Calculated properties

bare β-Si3N4(0001), C atom (in C2F2; bonded to F and C, and to N of the surface) of reacted hexafluorobutadiene (split into C2F3 (on N and Si), C2F2 (on N and Si) and F (on Si)), coverage 0.67 per nm²; PBEsol ΔSCF on r2SCAN+rVV10 geometries (remark: not checked against measurements; the surface is metastable, as it has a lower form; other products may be lower); C 1s XPS chemical shift referenced to the C atom bonded to C and 2 F in the free C₄F₆ molecule -2.82 eV
gallium zinc oxide (amorphous, 5 Ga per 1 Zn), O atom (bonded to 3 Ga; to 4 Ga without the defect; 3.62 Å from the defect) at interstitial H (charge +1; as a hydroxyl; nearest metals Ga at 2.5 Å, Ga at 2.6 Å, Ga at 2.6 Å, Ga at 2.7 Å and Ga at 3.3 Å); LAK on r2SCAN geometries (remark: such values missed their lab check; a learned potential made the glass; includes a lasting rearrangement of the glass); NQCC C_Q for ¹⁷O 3.93 MHz
diamond cubic elemental silicon (Fd3̄m), substitutional antimony impurity next to a substitutional gold impurity, charge +1, spin 1/2, about Cs symmetry, nucleus: Si with 3 Si at 2.31 to 2.40 Å and 1 Au at 2.41 Å, 4.02 Å from the atom with the most spin, mean of 2 alike; DD-PBE0 on HSE06 geometries (remark: the ground state is unsure); site spin magnetisation (Voronoi-cell integration) 0.053 electrons
gallium zinc oxide (amorphous, 1 Ga per 1 Zn), O atom (bonded to 2 Ga and 1 Zn; 3.39 Å from the defect) at an O vacancy (charge +2; the missing O was bonded to 2 Ga and 1 Zn; nearest metals Ga at 2.7 Å, Ga at 3.2 Å, Ga at 3.3 Å, Zn at 3.4 Å and Ga at 3.5 Å); DFT-r2SCAN (remark: not checked against measurements; a learned potential made the glass; includes a lasting rearrangement of the glass; without the cell's charged background, about 0.2 eV higher per unit of positive charge; with the core hole its sign may differ); initial-state O 1s core-level binding energy shift relative to the O average in the defect-free film -0.40 eV; change in the atom's initial-state O 1s binding energy on introducing the defect -0.12 eV
reaction SiH4* → SiH3* + H* on Si-terminated IrSi(011) (axes b < a < c) precovered with 4.4 PF3 per nm², slab cell with a surface area of 1.57 nm²; harmonic transition-state theory on RPBE//rev-vdW-DF2 (remark: the saddle is mainly another motion than the bond's breaking); log10 γ (reaction probability per gas-phase collision with the surface, no blocking by the layer, 300 °C) -9.4
Ta5N6 (P63/mcm), interstitial O, another low site, O next to 4 Ta and 6 N, 1.79 Å from the nearest ideal Ta site; PBEsol on rescaled r2SCAN geometries (remark: not checked against measurements; the real crystal is probably full of vacancies, unlike this ideal one); ΔE without ZPE vs. the lowest-energy r2SCAN site (O next to 3 Ta and 4 N) 0.15 eV
(101̄0) surface of GaN with one NH₂ group bonded to each outermost gallium and one hydrogen atom to each outermost nitrogen, band of the N-H stretch of hydrogen-bonded NH2 bonded to Ga (one mode per cell) at the reacting site after the step N-H* + HfCl4 → N-HfCl3* + HCl, 1.0 nm² per periodic cell; rev-vdW-DF2 (remark: the product may have lower forms); average interatomic distance in the bonds that stretch 1.039 angstrom
gallium zinc oxide (amorphous, 2 Ga per 1 Zn), O atom (bonded to 2 Ga and 1 Zn; 2.54 Å from the defect) at interstitial H (charge -1; as a hydroxyl; nearest metals Zn at 2.4 Å, Ga at 2.4 Å, Ga at 2.4 Å, Zn at 2.5 Å and Ga at 2.6 Å); DFT-r2SCAN (remark: not checked against measurements; a learned potential made the glass; metals trap two of the electrons; includes a lasting rearrangement of the glass; without the cell's charged background, about 0.2 eV higher per unit of positive charge; with the core hole its sign may differ); initial-state O 1s core-level binding energy shift relative to the O average in the defect-free film -0.96 eV; change in the atom's initial-state O 1s binding energy on introducing the defect -0.56 eV